First-principles data

| Crystal | Symmetry | System | Theory | Remark | Result | expt. |
|---|---|---|---|---|---|---|
| NiCuIn | P3m1 | - | SevenNet-0 (machine-learned potential) | without LO-TO splitting | highest Γ-point phonon frequency 260 1/cm | - |
| Mg2MoC2F | P-6m2 | - | GGA-PBEsol | - | D(E) averaged from about 0.2 eV below to about 0.2 eV above E_F 0.551 states/eV per atom | - |
| cubic Y2O3 | Ia-3 | -1% biaxial strain in the (001) plane | GGA-PBEsol | - | strain energy 2.120 meV per atom; average in-plane normal stress (+ tensile, − compressive) -2.225 GPa | - |
| MgCu2SnTe4 | I-4 | - | PET-OMat-S (machine-learned potential) | - | polycrystalline shear modulus in the Voigt-Reuss-Hill approximation 16.68 GPa; modulus of elasticity (Hill average) 44.18 GPa; elastic constant C11 55.94 GPa; elastic constant C12 34.99 GPa; elastic constant C13 35.00 GPa; elastic constant C33 55.08 GPa | - |
| NaTl-type LiAl | - | at 7.5 GPa | LDA | - | computed band gap E_g 0.00 eV | LiAl (NaTl type, Fd-3m) at ambient pressure: band gap = 0 eV (metallic, no gap) |
| ordered Mo0.5W0.5S2 | - | 2D slab, +3% biaxial strain in its plane | GGA-PBEsol | - | computed direct band gap 1.500 eV | - |
| klockmannite CuSe | - | at 3 GPa | SCAN | - | computed band gap E_g 0.00 eV | - |
| ordered Hf0.75Zr0.25O2 | P-4m2 | +1.5% biaxial strain in the (100) plane | PET-OMat-S (machine-learned potential) | - | strain energy 3.925 meV per atom; average in-plane normal stress (+ tensile, − compressive) 3.543 GPa | - |